First-principles data

According to Boltzmann equation in PET-MAD, on a structure that the potential relaxed and DFT didn't, δ-AlO(OH) (space group Pmn2₁, no. 31) (temperature: 300, grain: 20) has an orientationally averaged lattice thermal conductivity κ_lat with grain-boundary scattering (d = 20 nm, T = 300 K, ML potential, BTE) of 12.23 W/m·K.

According to Ziman's formula (on r²SCAN's electron-phonon coupling, with PBEsol's spin-orbit correction), tetragonal W-Ni-Ga compound WNi₉Ga₂ (space group P4/mmm, no. 123) has a phonon-limited TCR at room temperature (r2SCAN, including any SOC correction) of 0.370 % per K.

At the r²SCAN+rVV10 level, NaZn4Sb3 (space group P63/mmc) shows a D_calc of 5.56 g/cm^3, an energy relative to the most stable decomposition products of 18 meV/atom, a cohesive energy Ec of 2.19 eV atom⁻¹ and a DOS at the Fermi level of 0.04 per eV per atom.

According to r²SCAN+rVV10, orthorhombic TlTeF₅ (space group Pnma, no. 62) has a D_calc of 6.08 g/cm^3, an energy relative to the most stable decomposition products of -86 meV/atom and a cohesive energy Ec of 3.58 eV atom⁻¹.

At the r2SCAN level, monoclinic CaGe₄O₉ (space group C2, no. 5) shows a lattice contribution to the thermal conductivity at room temperature, maximized over direction (Boltzmann equation, r2SCAN functional) of 7.68 W/m·K.

At the HSE06 level, rocksalt PbTe shows a calculated Eg of 1.2 eV. In the lab, it shows a band gap of 0.3 eV (rock-salt).

According to r2SCAN, rhombohedral lithium terbium sulfide LiTbS₂ (space group R-3m, no. 166) has a shear modulus μ of 31 GPa and a modulus of elasticity in tension of 76 GPa.

According to r²SCAN+rVV10, rhombohedral CdGaSbS (space group R3m, no. 160) has an incompressibility of 58 GPa.